tin telluride (Sn3Te4) (space group R-3m, rhombohedral) by r2SCAN+rVV10 → density 6.250 g/cm³, mean distance to the nearest neighbour 2.938 Å, lattice constant a 4.197 Å, lattice constant c 45.28 Å, mean distance from the Sn site to its 6 nearest neighbours 3.054 Å
intermetallic Zr3ScPt4Pd8 (space group I4/mmm, tetragonal) by DFT (r2SCAN) → formation energy -0.99 eV per atom
Na3PS4 (space group Pmn21), on the lattice of Na3PSe4 by DFT (r2SCAN) (remark: doubtful) → hole mass (harmonic mean over directions) 2.958 m_e
cubic Ba2BiTaO6 (space group Fm-3m) by hybrid DFT (HSE06) → lattice constant a 8.592 Å, density 7.965 g/cm³, mean distance to the nearest neighbour 2.228 Å, shortest distance from Ta to its first shell of neighbours 1.984 Å, longest distance from Ta to its first shell of neighbours 1.984 Å